Calculated properties

Compound; Symmetry; Theory; Result
Fr2EuAgF6; Fm-3m; r2SCAN; sizes of spin moments (with spin-orbit coupling, Eu) 5.91 μB
SrAlOsO5; #15; r2SCAN; sizes of spin moments (with spin-orbit coupling, Os) 1.12 μB
Y2NiPt3Al4; #115; r2SCAN; sizes of spin moments (with spin-orbit coupling, Ni) 0.40 μB
LiTlFe2I8; C2/m; r2SCAN+U+rVV10; sizes of spin moments (with spin-orbit coupling, Fe) 3.80 μB
Sc4CoPt2; R-3m; r2SCAN; sizes of spin moments (with spin-orbit coupling, Co) 1.29 μB
CoRh3Ir12; #123; r2SCAN; sizes of spin moments (with spin-orbit coupling, Co) 2.01 μB
Hf5Co4Zn; #123; r2SCAN; sizes of spin moments (with spin-orbit coupling, Co) 1.47 μB
CsCrNpS4; #2; r2SCAN+rVV10; "sizes of spin moments (with spin-orbit coupling, Cr) 2.06 μB; sizes of spin moments (with spin-orbit coupling, Np) 3.35 μB; net spin moment (with spin-orbit coupling) 5.87 μB per formula unit"
ScRhPt6; #123; r2SCAN; "sizes of spin moments (with spin-orbit coupling, Rh) 0.97 μB; sizes of spin moments (with spin-orbit coupling, Pt) 0.20 μB; net spin moment (with spin-orbit coupling) 2.13 μB per formula unit"
ZrMn2Pt9; #123; r2SCAN; "sizes of spin moments (with spin-orbit coupling, Mn) 4.09 μB; net spin moment (with spin-orbit coupling) 9.34 μB per formula unit"
Hg3MnTe4; P-43m; r2SCAN+rVV10; sizes of spin moments (with spin-orbit coupling, Mn) 4.34 μB
Sr2CrTaO6; #87; r2SCAN+U; sizes of spin moments (with spin-orbit coupling, Cr) 2.38 μB